First-principles data

crystal & symmetry & theory & remark & highest zone-center phonon [cm⁻¹] \\
\hline
Ni2GeSi & P21 & PET-OMat-S (machine-learned potential) & without LO-TO splitting & 356 \\
CoAg & P-6m2 & MACE-MPA-0 (machine-learned potential) & without LO-TO splitting & 189 \\
magnesium germanium nitride & #156 & PBE & without LO-TO splitting & 794 \\
Cd2AsCl & R3m & PET-MAD-S 1.6 (machine-learned potential) & without LO-TO splitting & 226 \\